I4/mmm NbGa<sub>3</sub>(101)/P6<sub>3</sub>/mmc BN(0001) stack | r2SCAN+rVV10 (remark: this method failed a lab check: work of separation) | work of separation 0.349 J/m²
Fm-3m Ag(111)/C2/c CaGa<sub>4</sub>O<sub>7</sub>(110) | r2SCAN+rVV10 with HSE06 band edges (remark: this method failed a lab check: a barrier's change between two metals on one substrate) | electron barrier 1.32 eV | hole barrier 3.17 eV
P6<sub>3</sub>/mmc InSe(0001)/R-3m Ba<sub>3</sub>Nb<sub>2</sub>O<sub>8</sub>(0001) interface | r2SCAN+rVV10 with HSE06 band edges | valence offset (film less substrate) 0.247 eV | conduction offset (film less substrate) -4.82 eV
VS<sub>2</sub>/MoSi<sub>2</sub>N<sub>4</sub> monolayer | r2SCAN+rVV10 with HSE06 band edges (remark: this method failed a lab check: a barrier's change between two contacts, against spectra) | electron barrier 1.92 eV | hole barrier 0.462 eV
Pm-3m PbTiO3(100) on F-43m ZnTe(100) | r2SCAN+rVV10 | shortest distance across 2.01 Å
film of NiAs on CdSe(10-10) | r2SCAN with HSE06 band edges (remark: this method failed a lab check: a barrier's change between two contacts on one III–V crystal; this method failed a lab check: a barrier's change between two nitrides or other such compounds on Si or Ge) | electron barrier 0.252 eV | hole barrier 1.16 eV
P-3m1 MgCl<sub>2</sub>(0001)/R-3m GeSb<sub>2</sub>Te<sub>4</sub>(0001) stack | r2SCAN+rVV10 | work of separation 0.175 J/m² | shortest distance across 3.72 Å | interface dipole -0.0336 eV
Cmcm NaAlF<sub>4</sub>(010)/R-3m LaSb<sub>5</sub>O<sub>12</sub>(10-14) interface | r2SCAN+rVV10 with HSE06 band edges | valence offset (film less substrate) -2.14 eV | conduction offset (film less substrate) 2.45 eV
hexagonal Ta<sub>4</sub>C<sub>2</sub>N (P6<sub>3</sub>/mmc) | r2SCAN+rVV10 | density 14.96 g/cm³ | cohesive energy 8.52 eV/atom | states at Fermi level 0.297 per eV per atom
R-3m PdCoO<sub>2</sub>(0001)/R-3c TeO<sub>3</sub>(0001) stack | r2SCAN+rVV10 | shortest distance across 1.95 Å
P6<sub>3</sub>/mmc PdTe(10-10)/P2<sub>1</sub>/c La<sub>2</sub>SiO<sub>5</sub>(010) stack | r2SCAN+rVV10 (remark: this method failed a lab check: work of separation) | work of separation 0.399 J/m²
Fm-3m MgO(100)/R-3m RbSmO<sub>2</sub>(0001) interface | r2SCAN+rVV10 with HSE06 band edges (remark: 4f levels left out) | valence offset (film less substrate) -3.69 eV | conduction offset (film less substrate) -1.88 eV
monoclinic Sr<sub>2</sub>PbTiO<sub>6</sub> (P2<sub>1</sub>/c) | r²SCAN | volume 13.3 Å³/atom
P-3m1 MgCl2(0001) on P4/nmm PrOI(001) | r2SCAN+rVV10 with HSE06 band edges (remark: 4f levels left out) | valence offset (film less substrate) -2.21 eV | conduction offset (film less substrate) 0.474 eV
Cmcm InVO<sub>4</sub>(010)/P6<sub>3</sub>/mmc WS<sub>2</sub>(0001) interface | r2SCAN+rVV10 with HSE06 band edges | valence offset (film less substrate) -4.08 eV | conduction offset (film less substrate) -0.939 eV
orthorhombic Zr<sub>9</sub>O<sub>10</sub> (Amm2) | r²SCAN | magnetic moment 0.00 μB/atom
Fm-3m LiF(100)/F-43m CdSe(110) stack, fit 2 | r2SCAN+rVV10 | work of separation 0.180 J/m² | shortest distance across 2.47 Å | interface dipole -0.711 eV
Pm-3m SrHg(110)/Pmc2<sub>1</sub> AlGaN<sub>2</sub>(100) [wurtzite (11-20)] | r2SCAN+rVV10 with HSE06 band edges (remark: this method failed a lab check: a barrier's change between two metals on one substrate) | electron barrier 1.66 eV | hole barrier 2.72 eV
Fm-3m LiCl(100)/Immm CsS(101) interface, fit 2 | r2SCAN+rVV10 with HSE06 band edges | valence offset (film less substrate) -4.05 eV | conduction offset (film less substrate) 1.14 eV
F-43m BAs(111)B/Cmcm InVO<sub>4</sub>(010) interface | r2SCAN+rVV10 with HSE06 band edges | valence offset (film less substrate) 3.32 eV | conduction offset (film less substrate) 0.431 eV
P63mc CdBr2(0001) [4H polytype] on R-3m Bi2Se3(0001) | r2SCAN+rVV10 | work of separation 0.237 J/m² | shortest distance across 3.80 Å | interface dipole -0.0749 eV
Cmcm YGe(010) on Pbcn CaB2O4(001) | r2SCAN+rVV10 | shortest distance across 2.32 Å | interface dipole 0.950 eV
Fm-3m ThN(100) on Fm-3m CaSe(100) | r2SCAN+rVV10 with HSE06 band edges (remark: this method failed a lab check: a barrier's change between two metals on one substrate) | electron barrier 0.160 eV | hole barrier 2.69 eV
R-3c LaAlO<sub>3</sub>(01-12)/I4<sub>1</sub>/amd TiO<sub>2</sub>(112) stack | r2SCAN+rVV10 | shortest distance across 1.81 Å
Fm-3m Pd(111)/P2<sub>1</sub>/c MoO<sub>2</sub>(100) stack, fit 3 | r2SCAN+rVV10 | work of separation 1.96 J/m² | shortest distance across 2.04 Å | contact potential 0.965 eV
F-43m GaAs(110)/P4<sub>2</sub>/mnm MnF<sub>2</sub>(100) stack | r2SCAN+rVV10 | work of separation 0.454 J/m² | shortest distance across 1.96 Å | interface dipole -0.170 eV
Aea2 Si<sub>2</sub>CN<sub>4</sub>(100)/Fm-3m HfO<sub>2</sub>(110) interface | r2SCAN+rVV10 with HSE06 band edges | valence offset (film less substrate) 0.744 eV | conduction offset (film less substrate) 1.08 eV
P6<sub>3</sub>/mmc BN(0001)/C2/m In<sub>2</sub>Ge<sub>2</sub>O<sub>7</sub>(110) stack, fit 2 | r2SCAN+rVV10 | work of separation 0.322 J/m² | shortest distance across 2.74 Å | interface dipole -0.194 eV
Pnma CaTiO<sub>3</sub>(100)/Fd-3m La<sub>2</sub>Zr<sub>2</sub>O<sub>7</sub>(110) stack | r2SCAN+rVV10 | work of separation 1.01 J/m² | shortest distance across 2.03 Å | interface dipole 0.575 eV
Pbcn MgNb<sub>2</sub>O<sub>6</sub>(100)/Pca2<sub>1</sub> HfO<sub>2</sub>(210) stack | r2SCAN+rVV10 | work of separation 2.21 J/m² | shortest distance across 1.95 Å | interface dipole -1.55 eV
P6<sub>3</sub>/mmc Co(10-10)/Pnma SnSe(100) stack | r2SCAN+rVV10 | shortest distance across 2.43 Å | interface dipole 1.22 eV
alpha-ZrSi | r²SCAN | density 5.61 g/cm³ | energy above competing phases -102 meV/atom | cohesive energy 6.16 eV/atom | states at Fermi level 0.22 per eV per atom [experiment: density = 5.65 g/cm³ (FeB type, x-ray)]